Q: What does HSE06 give for a Si vacancy near the interface of SiO2 on Si(001) under 1.5% biaxial tension (2.1 Å into the Si from interface 1, at a site bonded to 4 Si) (remark: one site in one model; the defect moves or rebonds away from this site; includes a wider rearrangement of the stack; its rebonding leaves an atom further out short of a bond; this method missed its lab check)?
A: The E(0/-1) − E$_V$, with E$_V$ of Si is 0.63 eV and the thermodynamic transition level (0/-1), energy below the conduction band minimum of Si is 0.25 eV.

Q: What does HISS give for interstitial H near the interface of Si4O5N2 on Si(001) (1.3 Å into the Si from interface 1, bonded to 1 N at charge +1, bonded to 1 Si at charge -1) (remark: one site in one model; one charge is only metastable; its rebonding leaves an atom further out short of a bond; its depth differs with its charge; the same calculation in HSE06 missed its lab check)?
A: The E(+1/0) − E$_V$, with E$_V$ of Si is 1.62 eV.

Task: estimate the HSE06 result for a Si-site vacancy close to the interface of a HfO$_2$/SiO$_2$ bilayer on Si(110) (4.4 Å into the Si from interface 4, the lower (110) face of Si against SiO2, at a site bonded to 4 Si) (remark: one site in one model; one charge is only metastable; this method missed its lab check).
Answer: E(+2/+1) − E$_V$, with E$_V$ of Si -0.38 eV, thermodynamic transition level (+2/+1), energy below the conduction band minimum of Si 1.51 eV, (+2/+1) charge transition level above the VBM of amorphous HfO$_2$ 2.19 eV, conduction band minimum of amorphous HfO$_2$ minus the (+2/+1) charge transition level 3.36 eV, (+2/+1) charge transition level above the VBM of amorphous SiO$_2$ 3.20 eV and conduction band minimum of amorphous SiO$_2$ minus the (+2/+1) charge transition level 4.27 eV